At the PBEsol on HSE06 geometries level, the complex formed by substitutional sulfur and the hydrogen interstitial in C (#227) (charge 0, spin 1/2, about Cs symmetry, nucleus: C with 4 C at 1.54 to 1.57 Å, 2.8 Å from the atom with the most spin) shows a ¹³C Fermi contact term a of 21.2 MHz, a ¹³C anisotropic hyperfine parameter b (A∥ = a + 2b) of 0.48 MHz and an integrated spin magnetization in the atom's Voronoi volume of 0.011 electrons.

According to optB88-vdW//rev-vdW-DF2, SiH2CH3 adsorbed on Ni-terminated δ-Ni2Si(100) (axes b < a < c) precovered with 7.6 CH3 per nm² (1.05 nm² cell) (remark: the same calculation in rev-vdW-DF2 missed its lab check on clean surfaces; the surface itself rearranges; the layer rearranges into a higher form than its reference, and a lower one may exist; the search may have missed a lower arrangement of the layer) has an E$_f$ [CH$_4$(g)/SiH$_4$(g)/H$_2$(g) reference] of 0.08 eV and a ΔE$_{ads}$ relative to the clean surface (positive = weaker adsorption) of 1.61 eV.

At the ωB97M-V//ωB97X-D3(BJ) level, the gas-phase ligand exchange AlHF2 + AlH3 → AlH2F + AlH2F (remark: not checked against measurements) shows a heat of reaction ΔH at 298 K of -3.6 kJ mol⁻¹, a Δ$_r$G(100 °C, 1 bar) of -7.3 kJ mol⁻¹, a Δ$_r$G(200 °C, 1 bar) of -8.3 kJ mol⁻¹, a Δ$_r$G(300 °C, 1 bar) of -9.3 kJ mol⁻¹ and a Δ$_r$G(400 °C, 1 bar) of -10.3 kJ mol⁻¹.

At the ωB97M-V//r2SCAN+rVV10 with a CCSD(T) cluster correction level, the reaction SiH4(g) + Cl* → SiH3* + HCl(g) (exchange with a surface group; the two bonds swap partners) at a surface Sn atom next to Ge on chlorine-covered germanium (001) 2×1 surface (2.56 nm² supercell) (remark: not checked against measurements) shows an activation energy with respect to the adsorbed reactant of 1.85 eV, a transition state energy with respect to the isolated reactants of 1.62 eV, a reverse reaction barrier relative to the adsorbed product state of 1.62 eV and an energetic span δE, max(E$_j$ − E$_i$) with state j after state i, desorption included of 1.85 eV.

At the r2SCAN with HSE06 band edges level, erbium on the magnesium site in MgZn$_7$Se$_8$ (#216) (ordered alloy, chemical potentials referenced to the elemental phases) (remark: the guest's 4f shell is frozen; not checked against measurements) shows a formation energy with the Fermi level at midgap of -0.72 eV and a preferred defect charge q with the electron chemical potential at mid-gap of 1 e.

At the HSE06 on r2SCAN geometries level, a Zn atom (neighbours O at 2.02, 2.03, 2.05, 2.08 and 2.12 Å; nearest metal Zn at 2.92 Å; 3.69 Å from the defect) at interstitial H (charge +1; as a hydroxyl; nearest metals In at 2.7 Å, Zn at 2.7 Å, In at 2.8 Å, In at 2.9 Å and In at 3.2 Å) in a-InZnO (In:Zn = 5:1) (remark: such values missed their lab check; a learned potential made the glass; includes a lasting rearrangement of the glass) shows a ⁶⁷Zn NMR quadrupolar coupling parameter C_Q of 19.7 MHz and a η$_Q$ of 0.30.

According to r2SCAN, NbN (#225) (uniaxial tension along [100] superimposed on a constant hydrostatic pressure of 4 GPa, other stress components relaxed, stress and strain relative to the hydrostatic state) (remark: in r2SCAN the structure is unstable, or nearly so, even before it's strained) has a transverse strain perpendicular to the loading direction and to [010] at 15% tensile strain of -2.4 % and a transverse strain perpendicular to the loading direction and to [010] at 17.5% tensile strain of -2.8 %.

According to BEEF-vdW on rev-vdW-DF2 geometries, an ordered monolayer of the carboxylic acid C13H26O2 (R-COOH → RCOO* + ½ H2, R = dodecyl) on bare Nb(110) surface (packing density 3.72 molecules/nm², 2 per supercell) (remark: not checked against measurements; a carboxylate has bent over, and binds through its carbon too) has a reaction energy per molecule relative to the uncoated surface and gas-phase molecules (negative = favorable) of -3.45 eV.

At the DD-r2SCAN level, niobium on the indium site in zinc-blende InP (#216) (total spin moment of 0 μB in the +2 charge state and 1 μB in the +1 charge state) (remark: such values missed their lab check) shows an E$_{em}$ for electron capture at q = +2 (vertical, if radiative) of 1.03 eV, a vertical electron photoionization energy of the defect in charge state +1 of 1.34 eV, a vertical emission energy for radiative hole capture at charge state +1 of 0.14 eV and a vertical excitation energy from the VBM to the defect level, initial charge state +2 of 0.45 eV.

According to r2SCAN, the Ga vacancy-H complex in the near-interface region of SiO$_2$ on polar faces of GaN (SiO$_2$/GaN interface 1, gallium-polar (0001) orientation of the GaN, 3.3 Å into the GaN) (remark: one site in one model; a broken-symmetry spin state; not checked against measurements) has an E$_b$(H) at constant q = +1 (vs. free H atom, E$_b$ > 0 means bound) of 4.74 eV.

At the optB88-vdW//rev-vdW-DF2 level, the splitting of surface-bound SiH$_3$N(CH$_3$)$_2$ into surface-bound SiH$_2$N(CH$_3$)$_2$ and H on the Ni/Si-terminated (111) face of NiSi already carrying 7.8 adsorbed nickel atoms per square nanometer (supercell area of 1.16 nm²) (remark: the same calculation in rev-vdW-DF2 missed its lab check on clean surfaces' barriers; an adsorbed state may be short-lived; it may split as it lands) shows a forward barrier E$_a$,fwd, referenced to the adsorbed reactant of 0.03 eV.

According to rev-vdW-DF2 on r2SCAN+rVV10 geometries, one Kr atom in a-Zr$_2$Al$_2$O$_7$ (at one cell's bottleneck, in a ring of 2 Al, 3 Zr and 5 O atoms, centred 1.44 Å from the nearest atom of the undisturbed glass, closest contact Kr to O 2.47 Å) (remark: not checked against measurements; a learned potential made the glass; bonds of the glass change; a lower path may be missing) has a gas permeation barrier, taken as the maximum insertion energy along the easiest path through the glass with respect to the free gas of 7.26 eV and an E$_{TS}$ − E$_{min}$ for diffusion (TS: highest point of the easiest path through the glass, min: lowest-energy site) of 4.16 eV.

At the PBEsol level, Cu3Sn (Pmmn) (D0a structure, axes b < c < a, in shear on (010) along [001], other stresses relaxed) shows a Cauchy shear stress at 13.1% shear strain of 4.74 GPa and a Cauchy shear stress at 14% shear strain of 4.50 GPa.

According to r2SCAN, the complex formed by lanthanum on the aluminum site and silicon on the aluminum site in alpha-Al$_2$O$_3$ (most stable geometry for each charge state) (remark: the pair may not be bound; not checked against measurements) has a relaxation volume (charge state +2, electron reservoir at the VBM) of 15.7 Å3 and a relaxation volume in charge state +2 with the Fermi level at the conduction band minimum of 31.6 Å3.

According to RPBE on rescaled r2SCAN geometries, a free-standing 0.99 nm diameter [110] nanowire of OsAl (Pm-3m) (24 atoms per repeat, as Al12Os12) (remark: this method missed its lab check on elements' work functions; partly reconstructed from the ideal cut) has a work function Φ of 4.33 eV.

According to r2SCAN, the F-43m phase of BP with Si-for-P substitution at 6.25% of the P positions (doping level 2.7×10²¹ cm⁻³) (without spin-orbit coupling, periodic arrangement of neutral dopant atoms, undoped bulk r2SCAN cell dimensions) (remark: the same calculation in HSE06 missed its lab check) has a hole optical effective mass of 0.460 m_0 and a bare plasma energy of 2.83 eV.

At the optB88-vdW//rev-vdW-DF2 level, the AlH$_3$(N(CH$_3$)$_3$) adsorption complex on Al/Rh-terminated RhAl(110) with 3.0 CH$_2$CHCH$_2$/nm² pre-adsorbed (supercell area of 1.01 nm²) (remark: the same calculation in rev-vdW-DF2 missed its lab check on clean surfaces) shows a ΔE$_{ads}$ (negative for stable adsorption) of -2.23 eV.

At the HSE06 on r2SCAN geometries level, a Zn atom (bonded to 4 O; 3.10 Å from the defect) at interstitial H (charge -1; as H on metal; nearest metals Zn at 1.7 Å, Zn at 1.7 Å, Ga at 2.9 Å, Zn at 3.1 Å and Ga at 3.4 Å) in amorphous In-Ga-Zn oxide (In:Ga:Zn = 1:3:6) (remark: such values missed their lab check; a learned potential made the glass; usually not the lowest form at this charge; the sign means little, as η is near 1) shows a ⁶⁷Zn NMR quadrupolar coupling parameter C_Q of 14.6 MHz.

According to ωB97M-V//ωB97X-D3(BJ), gaseous IrCp(CO)(NCMe) (name: (acetonitrile)(carbonyl)(cyclopentadienyl)iridium) (remark: not checked against measurements; the ion may have a lower form) has an adiabatic electron affinity E$_{ea}$ of 0.49 eV.

At the PBEsol level, brittle cleavage along a (0001) sheet of La solutes occupying Co lattice sites in Co (#194) (4.78 La atoms/nm² (1 per 4 primitive surface cells), charge-neutral supercell, cleaved between atomic layers 1.98 Å apart, La on the relaxed cleavage surface) shows a WF (of the face with La) of 1.92 eV.

At the RPBE on rescaled r2SCAN geometries level, a free-standing 2.28 nm thick (112) film of Al3Ti (I4/mmm) (D022 structure, 10 atomic layers) (remark: this method missed its lab check on elements' work functions) shows a work function Φ of 4.03 eV.

According to ωB97M-V/SMD//B3LYP-D4, the SiF$_3$-N(SiH$_3$)$_2$ + H$_3$PO$_4$ reaction in water (Si–N bond breaking, silicon nitride cluster model) (cluster-continuum, 1 added explicit waters, etchant at 1 M, addition–elimination via an adduct) (remark: this method missed its lab check) has an E$_{elec}$(PC) rel. to isolated reactants of -84.3 kJ mol⁻¹.

According to r2SCAN, S at the Σ3 (112)[1-10] symmetric tilt grain boundary (coherent twin) in bcc W (substituting for W, 1.36 solute atoms per nm²) has a nearest-neighbor S-W distance (shortest) of 2.44 Å, a QTAIM (Bader) atomic charge of the S solute of -1.06 e and an expansion normal to the boundary relative to the clean boundary of -0.04 Å.

At the HSE06 ΔSCF on r2SCAN+rVV10 geometries level, a Ti atom (in Cl3Ti; bonded to 3 Cl, and to 3 O of the surface) of reacted TiCl4 (split into Cl3Ti (on In and O) and Cl (on In)) on C-type (bixbyite) In$_2$O$_3$(111) without adsorbates (coverage 0.56 × 10¹⁴ cm⁻²) (remark: its lab check passed, but had no case like this; its calibration, in a metal, may not carry over; other products may be lower; less sure, as electrons probably drifted into a level that the hole pulls down; less sure for a transition metal in a compound) shows a Ti 2p3/2 core ionization energy (relative to the vacuum level of the surface with no adsorbate, calibrated using one experimental peak) of 463.20 eV.